{"compound": "Au2Ag(11-20) surface", "space_group": "P-3m1", "system": "4.3 Å thick film", "method": "PBE", "remark": "doubtful", "density of states within about 0.2 eV of the Fermi level [states/eV per atom]": 0.505}
{"compound": "MoW3", "space_group": "I4/mmm", "system": "+1% biaxial strain in the (001) plane", "method": "PBEsol", "density of states within about 0.4 eV of the Fermi level [states/eV per atom]": 0.517}
{"compound": "spinel cadmium gallate", "space_group": "Fd-3m", "system": "neutral missing Cd atom, 28-atom supercell, referenced to the pure elements", "method": "PET-OMat-S (machine-learned potential)", "defect formation energy [eV]": 5.12}
{"compound": "rocksalt cadmium oxide(001) surface", "system": "7.2 Å thick film", "method": "optB86b-vdW", "calculated band gap [eV]": 0.00, "experimental value": "bulk CdO (Fm-3m): optical gap = 2.5 eV"}
{"compound": "PtNiCu2Al4", "space_group": "Pmm2", "method": "MACE-MPA-0 (machine-learned potential)", "remark": "doubtful: it relaxed to a cell whose proportions differ from the given one's by over 8%", "volume [Å³ per atom]": 13.4}
{"compound": "SnSiGe2(11-20) surface", "space_group": "R3m", "system": "H-capped slab of thickness 6.3 Å", "method": "LAK", "ionization potential [eV]": 4.93}
{"compound": "ScInN2", "space_group": "P4/mmm", "system": "O dopant on a N site (next to 2 In and 4 Sc), substitution level 1/16", "method": "PBE", "lattice constant a [Å]": 3.252, "lattice constant c [Å]": 4.667, "mean distance from the doped site to its 6 nearest neighbours [Å]": 2.365, "change in volume per atom [%]": 0.277}
{"compound": "ZrTi2N3(010) surface", "space_group": "Immm", "system": "6.5 Å thick film", "method": "r2SCAN", "work function [eV]": 2.51}
{"compound": "Ge3SSeTe(010) surface", "space_group": "Cm", "system": "6.0 Å thick film", "method": "PBEsol", "electron affinity [eV]": 4.42}
{"compound": "PdAuSn8", "space_group": "C222", "system": "(010) surface, 11.7 Å film", "method": "PBE", "surface energy [J/m²]": 0.33}
{"compound": "GaAlSb2", "space_group": "P-4m2", "system": "Se dopant on a Sb site, substitution level 1/16", "method": "PET-OMat-S (machine-learned potential)", "substitution energy [eV]": -0.52}
{"compound": "Au2CuSn3", "space_group": "P-3m1", "method": "PBEsol", "lattice constant a [Å]": 4.267, "lattice constant c [Å]": 16.04}
{"compound": "KCuS2", "space_group": "Cmcm", "system": "(100) surface, 13.5 Å film", "method": "PBEsol+D3(BJ)", "electron affinity [eV]": 4.36}
{"compound": "monoclinic aluminum niobate", "space_group": "C2/m", "method": "HSE06@PBE", "calculated widest gap near the Fermi level [eV]": 5.557, "calculated gap between filled and empty levels [eV]": 5.557}
{"compound": "As2Sb2SeTe5", "space_group": "Pm", "system": "2D form, 2 ML", "method": "GLLB-SC", "calculated smallest direct gap [eV]": 0.710}
{"compound": "macedonite (lead titanate)", "system": "Hf dopant on a Ti site, substitution level 1/6", "method": "PBE0", "calculated widest gap near the Fermi level [eV]": 3.852, "calculated gap between filled and empty levels [eV]": 3.852}